Calculations on an In atom (bonded to 5 O at 2.10 to 2.22 Å) in InGaZnO₄ in a low-density amorphous state at 5.53 g/cm³ (undefected host, quenched structure no. 8) with LAK on r²SCAN geometries (remark: such values missed their lab check, which had only other elements; a learned potential made the glass) yield a ¹¹⁵In quadrupolar coupling constant C_Q of -147 MHz.